DFT results

solid Ru(C12H21O)(C5Me5) (C12H21O has SMILES C=C(C=C([O-])C(C)(C)C)C(C)(C)C), molecules packed in space group P212121, Z(primitive) = 4 / r²SCAN-D4//rev-vdW-DF2 (remark: the same calculation in rev-vdW-DF2 missed its lab check on differences between like compounds) / static sublimation energy without vibrational contributions 107.6 kJ/mol / enthalpy of sublimation at 298 K, estimated as the static sublimation energy minus 2RT 102.7 kJ/mol / change in D4 dispersion energy on sublimation (static, gas minus crystal) 78.7 kJ/mol
solid Zn(Et)2, molecular crystal in the I41md structure, primitive cell of 2 formula units / rev-vdW-DF2 (remark: this method missed its lab check on differences between like compounds; this functional's sublimation energies depend on the pseudopotentials) / static sublimation energy without vibrational contributions 65.7 kJ/mol / sublimation enthalpy ΔH$_{sub}$ at 298 K 61.4 kJ/mol / crystal dissociation energy into unrelaxed monomers 66.4 kJ/mol / conformational energy change from the in-crystal to the relaxed gas-phase geometry -0.7 kJ/mol
solid Ti(C18H15As)Cl4 (C18H15As has SMILES c1ccc([As](c2ccccc2)c2ccccc2)cc1), molecular crystal in the P21/c structure, primitive cell of 4 formula units / r²SCAN+rVV10//rev-vdW-DF2 (remark: the same calculation in rev-vdW-DF2 missed its lab check on differences between like compounds) / static sublimation energy without vibrational contributions 153.7 kJ/mol / enthalpy of sublimation at 298 K, estimated as the static sublimation energy minus 2RT 148.8 kJ/mol
solid C5H10Si (SMILES C#C[Si](C)(C)C), molecules packed in space group P21, Z(primitive) = 6 / r²SCAN-D4//rev-vdW-DF2 (remark: the same calculation in rev-vdW-DF2 missed its lab check on differences between like compounds) / static sublimation energy without vibrational contributions 47.7 kJ/mol / sublimation enthalpy ΔH$_{sub}$ at 298 K 43.5 kJ/mol / change in D4 dispersion energy on sublimation (static, gas minus crystal) 29.5 kJ/mol
solid Rh(C5H6ClO2)3 (C5H6ClO2 has SMILES CC(=O)C(Cl)=C(C)[O-]), molecular solid, space group: C2/c, formula units per primitive cell: 2, packing: hypothetical, from the Fe analog / rev-vdW-DF2 (remark: this method missed its lab check on differences between like compounds; this functional's sublimation energies depend on the pseudopotentials) / static sublimation energy without vibrational contributions 146.6 kJ/mol / enthalpy of sublimation at 298 K, estimated as the static sublimation energy minus 2RT 141.6 kJ/mol / crystal dissociation energy into unrelaxed monomers 157.3 kJ/mol / conformational energy change from the in-crystal to the relaxed gas-phase geometry -10.7 kJ/mol
the sublimation 1/2 Ga2(dmae)2(Me)4(s) → GaC6H16NO(g), molecular crystal, space group Pna21, hypothetical packing copied from the In analogue / PBE0-D4//rev-vdW-DF2 (remark: the same calculation in rev-vdW-DF2 missed its lab check on differences between like compounds) / static sublimation energy without vibrational contributions 105.1 kJ/mol / sublimation enthalpy ΔH$_{sub}$ at 298 K 100.1 kJ/mol
sublimation Cd2(S2CNEt2)4(s) → Cd2(S2CNEt2)4(g), molecular crystal in the P21/c structure, primitive cell of 2 formula units / PBE0-D4//rev-vdW-DF2 (remark: the same calculation in rev-vdW-DF2 missed its lab check on differences between like compounds) / static sublimation energy without vibrational contributions 223.2 kJ/mol / sublimation enthalpy ΔH$_{sub}$ at 298 K 219.7 kJ/mol / change in D4 dispersion energy on sublimation (static, gas minus crystal) 225.3 kJ/mol
sublimation Zn2(C7H12NS2)4(s) → Zn2(C7H12NS2)4(g) (C7H12NS2 has SMILES CC1CCN(C(=S)[S-])CC1), P$\bar{1}$ phase, molecular solid, 1 formula unit in each primitive cell / r²SCAN-D4//rev-vdW-DF2 (remark: the same calculation in rev-vdW-DF2 missed its lab check on differences between like compounds) / static sublimation energy without vibrational contributions 247.3 kJ/mol / enthalpy of sublimation at 298 K, estimated as the static sublimation energy minus 2RT 242.4 kJ/mol / change in D4 dispersion energy on sublimation (static, gas minus crystal) 151.1 kJ/mol
solid Hf(C8H13O3)2(OiPr)2 (C8H13O3 has SMILES CC([O-])=CC(=O)OC(C)(C)C), molecular crystal in the C2/c structure, primitive cell of 2 formula units / PBE0-D4//rev-vdW-DF2 (remark: the same calculation in rev-vdW-DF2 missed its lab check on differences between like compounds) / static sublimation energy without vibrational contributions 119.3 kJ/mol / sublimation enthalpy ΔH$_{sub}$ at 298 K 115.7 kJ/mol / change in D4 dispersion energy on sublimation (static, gas minus crystal) 136.2 kJ/mol
solid Ti(C5Me5)(C7H15N2)(Me)2 (C7H15N2 has SMILES CCN=C[N-]C(C)(C)C), ordered P21/c representation of a disordered molecular crystal, 4-formula-unit primitive cell, hypothetically packed as in the analogous Zr compound / rev-vdW-DF2 (remark: this method missed its lab check on differences between like compounds; this functional's sublimation energies depend on the pseudopotentials) / static sublimation energy without vibrational contributions 128.0 kJ/mol / enthalpy of sublimation at 298 K, estimated as the static sublimation energy minus 2RT 123.1 kJ/mol / crystal dissociation energy into unrelaxed monomers 135.1 kJ/mol / conformational energy change from the in-crystal to the relaxed gas-phase geometry -7.1 kJ/mol
sublimation Al2(OtBu)2(Me)2Cl2(s) → Al2(OtBu)2(Me)2Cl2(g), molecular solid, space group: P21/c, formula units per primitive cell: 2, packing: hypothetical, from the Ga analog / PBE0-D4//rev-vdW-DF2 (remark: the same calculation in rev-vdW-DF2 missed its lab check on differences between like compounds) / static sublimation energy without vibrational contributions 90.6 kJ/mol / enthalpy of sublimation at 298 K, estimated as the static sublimation energy minus 2RT 85.6 kJ/mol / change in D4 dispersion energy on sublimation (static, gas minus crystal) 89.9 kJ/mol
solid Ti2(C4H10Se2)Cl8 (C4H10Se2 has SMILES CC[Se][Se]CC), molecules packed in space group P3121, Z(primitive) = 3 / PBE0-D4//rev-vdW-DF2 (remark: the same calculation in rev-vdW-DF2 missed its lab check on differences between like compounds) / static sublimation energy without vibrational contributions 128.6 kJ/mol / sublimation enthalpy ΔH$_{sub}$ at 298 K 124.4 kJ/mol / change in D4 dispersion energy on sublimation (static, gas minus crystal) 128.2 kJ/mol
solid Zr(thd)3(NO3), ordered P$\bar{1}$ representation of a disordered molecular crystal, 2-formula-unit primitive cell, hypothetically packed as in the analogous Hf compound / PBE0-D4//rev-vdW-DF2 (remark: the same calculation in rev-vdW-DF2 missed its lab check on differences between like compounds) / static sublimation energy without vibrational contributions 139.3 kJ/mol / enthalpy of sublimation at 298 K, estimated as the static sublimation energy minus 2RT 134.4 kJ/mol / change in D4 dispersion energy on sublimation (static, gas minus crystal) 167.3 kJ/mol
the sublimation SnCl2(s) → SnCl2(g), chain structure, space group Pnma, 4 formula units per primitive cell / r²SCAN+rVV10//rev-vdW-DF2 (remark: the same calculation in rev-vdW-DF2 missed its lab check on differences between like compounds) / static sublimation energy without vibrational contributions 137.4 kJ/mol / sublimation enthalpy ΔH$_{sub}$ at 298 K 132.8 kJ/mol
solid Al(C14H28NSi3)(Et)2 (C14H28NSi3 has SMILES C[Si](C)(C)[C-]([Si](C)(C)C)[Si](C)(C)c1ccccn1), molecular crystal in the P$\bar{1}$ structure, primitive cell of 2 formula units / r²SCAN+rVV10//rev-vdW-DF2 (remark: the same calculation in rev-vdW-DF2 missed its lab check on differences between like compounds) / static sublimation energy without vibrational contributions 139.1 kJ/mol / enthalpy of sublimation at 298 K, estimated as the static sublimation energy minus 2RT 134.1 kJ/mol
solid Zn(C7H10N2)(acac)2 (C7H10N2 has SMILES CN(C)c1ccncc1), molecular crystal, space group Fdd2, 2 formula units per primitive cell / rev-vdW-DF2 (remark: this method missed its lab check on differences between like compounds; this functional's sublimation energies depend on the pseudopotentials) / static sublimation energy without vibrational contributions 195.5 kJ/mol / enthalpy of sublimation at 298 K, estimated as the static sublimation energy minus 2RT 190.5 kJ/mol / crystal dissociation energy into unrelaxed monomers 203.5 kJ/mol / conformational energy change from the in-crystal to the relaxed gas-phase geometry -8.1 kJ/mol
direct conversion of solid BeCl$_{2}$ into BeCl$_{2}$ vapor, chain structure, space group Ibam, 2 formula units per primitive cell / rev-vdW-DF2 (remark: this method missed its lab check on differences between like compounds; this functional's sublimation energies depend on the pseudopotentials) / static sublimation energy without vibrational contributions 129.2 kJ/mol / sublimation enthalpy ΔH$_{sub}$ at 298 K 126.2 kJ/mol
solid C8H12O8Si (SMILES CC(=O)O[Si](OC(C)=O)(OC(C)=O)OC(C)=O), molecular crystal, space group P-421c, 2 formula units per primitive cell / r²SCAN+rVV10//rev-vdW-DF2 (remark: the same calculation in rev-vdW-DF2 missed its lab check on differences between like compounds) / static sublimation energy without vibrational contributions 137.4 kJ/mol / sublimation enthalpy ΔH$_{sub}$ at 298 K 132.2 kJ/mol
sublimation 1/2 Al2(mmp)2Cl4(s) → AlC5Cl2H11O2(g), molecular solid, space group: P21/c, formula units per primitive cell: 2, packing: hypothetical, from the Ga analog / rev-vdW-DF2 (remark: this method missed its lab check on differences between like compounds; this functional's sublimation energies depend on the pseudopotentials) / static sublimation energy without vibrational contributions 175.7 kJ/mol / enthalpy of sublimation at 298 K, estimated as the static sublimation energy minus 2RT 170.8 kJ/mol
solid Ir(cod)(C5H5), molecular solid, space group: P21/c, formula units per primitive cell: 4, packing: hypothetical, from the Co analog / r²SCAN-D4//rev-vdW-DF2 (remark: the same calculation in rev-vdW-DF2 missed its lab check on differences between like compounds) / static sublimation energy without vibrational contributions 98.1 kJ/mol / enthalpy of sublimation at 298 K, estimated as the static sublimation energy minus 2RT 93.1 kJ/mol / change in D4 dispersion energy on sublimation (static, gas minus crystal) 64.0 kJ/mol
sublimation 1/2 Zr2(C8H14NO2)2(OiPr)6(s) → ZrC17H35NO5(g) (C8H14NO2 has SMILES COCCN=C(C)C=C(C)[O-]), P$\bar{1}$ phase, molecular solid, 1 formula unit in each primitive cell / rev-vdW-DF2 (remark: this method missed its lab check on differences between like compounds; this functional's sublimation energies depend on the pseudopotentials) / static sublimation energy without vibrational contributions 172.0 kJ/mol / enthalpy of sublimation at 298 K, estimated as the static sublimation energy minus 2RT 167.1 kJ/mol
solid iridium 2,4-pentanedionate (Ir(C5H7O2)3), molecular solid, space group: P21/c, formula units per primitive cell: 4, packing: hypothetical, from the Cr analog / rev-vdW-DF2 (remark: this method missed its lab check on differences between like compounds; this functional's sublimation energies depend on the pseudopotentials) / static sublimation energy without vibrational contributions 147.9 kJ/mol / sublimation enthalpy ΔH$_{sub}$ at 298 K 140.9 kJ/mol / crystal dissociation energy into unrelaxed monomers 155.1 kJ/mol / conformational energy change from the in-crystal to the relaxed gas-phase geometry -7.3 kJ/mol
solid Rh(C8H8)(C5H5) (C8H8 has SMILES C1=CC=CC=CC=C1), molecular solid, space group: P21/c, formula units per primitive cell: 4, packing: hypothetical, from the Co analog / r²SCAN-D4//rev-vdW-DF2 (remark: the same calculation in rev-vdW-DF2 missed its lab check on differences between like compounds) / static sublimation energy without vibrational contributions 94.3 kJ/mol / enthalpy of sublimation at 298 K, estimated as the static sublimation energy minus 2RT 89.4 kJ/mol / change in D4 dispersion energy on sublimation (static, gas minus crystal) 60.9 kJ/mol
solid Cu4(C3H5O2)3(O2CCF3) (C3H5O2 has SMILES CCC(=O)[O-]), ordered model of a disordered molecular solid, P$\bar{1}$ symmetry, primitive-cell Z = 2 / r²SCAN-D4//rev-vdW-DF2 (remark: the same calculation in rev-vdW-DF2 missed its lab check on differences between like compounds) / static sublimation energy without vibrational contributions 195.5 kJ/mol / enthalpy of sublimation at 298 K, estimated as the static sublimation energy minus 2RT 190.5 kJ/mol / change in D4 dispersion energy on sublimation (static, gas minus crystal) 98.6 kJ/mol
solid Ga(py)I3, molecular crystal, space group P-1, 2 formula units per primitive cell / r²SCAN-D4//rev-vdW-DF2 (remark: the same calculation in rev-vdW-DF2 missed its lab check on differences between like compounds) / static sublimation energy without vibrational contributions 109.7 kJ/mol / sublimation enthalpy ΔH$_{sub}$ at 298 K 104.5 kJ/mol / change in D4 dispersion energy on sublimation (static, gas minus crystal) 56.5 kJ/mol
solid Zr(C6H6NO)2(NMe2)2 (C6H6NO has SMILES Cc1cccc([O-])n1), molecular crystal, space group P-1, 2 formula units per primitive cell, hypothetical packing copied from the Ti analogue / r²SCAN-D4//rev-vdW-DF2 (remark: the same calculation in rev-vdW-DF2 missed its lab check on differences between like compounds) / static sublimation energy without vibrational contributions 122.4 kJ/mol / enthalpy of sublimation at 298 K, estimated as the static sublimation energy minus 2RT 117.4 kJ/mol / change in D4 dispersion energy on sublimation (static, gas minus crystal) 78.8 kJ/mol
sublimation 1/2 Ti2(OiPr)4Cl4(s) → TiC6Cl2H14O2(g), molecular crystal in the P21/c structure, primitive cell of 2 formula units / PBE0-D4//rev-vdW-DF2 (remark: the same calculation in rev-vdW-DF2 missed its lab check on differences between like compounds) / static sublimation energy without vibrational contributions 91.9 kJ/mol / sublimation enthalpy ΔH$_{sub}$ at 298 K 86.7 kJ/mol
solid Hf(C14H24N)(C7H7) (C14H24N has SMILES Cc1c(C(C)(C)C)[n-]c(C(C)(C)C)c1C, C7H7 has SMILES C1=CC=C[CH-]C=C1), molecular crystal, space group P212121, 4 formula units per primitive cell, hypothetical packing copied from the Zr analogue / rev-vdW-DF2 (remark: this method missed its lab check on differences between like compounds; this functional's sublimation energies depend on the pseudopotentials) / static sublimation energy without vibrational contributions 129.3 kJ/mol / enthalpy of sublimation at 298 K, estimated as the static sublimation energy minus 2RT 124.4 kJ/mol / crystal dissociation energy into unrelaxed monomers 132.7 kJ/mol / conformational energy change from the in-crystal to the relaxed gas-phase geometry -3.4 kJ/mol
solid Hf(thd)3(NO3), ordered model of a disordered molecular solid, P$\bar{1}$ symmetry, primitive-cell Z = 2 / r²SCAN-D4//rev-vdW-DF2 (remark: the same calculation in rev-vdW-DF2 missed its lab check on differences between like compounds) / static sublimation energy without vibrational contributions 148.9 kJ/mol / enthalpy of sublimation at 298 K, estimated as the static sublimation energy minus 2RT 143.9 kJ/mol / change in D4 dispersion energy on sublimation (static, gas minus crystal) 109.9 kJ/mol
the sublimation Al2(C5H8N3)2(Me)4(s) → Al2(C5H8N3)2(Me)4(g) (C5H8N3 has SMILES C1CN2CC[N-]C2=N1), molecular crystal, space group P-1, 2 formula units per primitive cell, an ordered model of a disordered crystal / PBE0-D4//rev-vdW-DF2 (remark: the same calculation in rev-vdW-DF2 missed its lab check on differences between like compounds) / static sublimation energy without vibrational contributions 133.9 kJ/mol / enthalpy of sublimation at 298 K, estimated as the static sublimation energy minus 2RT 129.0 kJ/mol / change in D4 dispersion energy on sublimation (static, gas minus crystal) 141.6 kJ/mol
solid Zn(C8H14NO)2 (C8H14NO has SMILES CCCN=C(C)C=C(C)[O-]), molecules packed in space group C2, Z(primitive) = 2 / rev-vdW-DF2 (remark: this method missed its lab check on differences between like compounds; this functional's sublimation energies depend on the pseudopotentials) / static sublimation energy without vibrational contributions 146.5 kJ/mol / enthalpy of sublimation at 298 K, estimated as the static sublimation energy minus 2RT 141.5 kJ/mol / crystal dissociation energy into unrelaxed monomers 154.0 kJ/mol / conformational energy change from the in-crystal to the relaxed gas-phase geometry -7.6 kJ/mol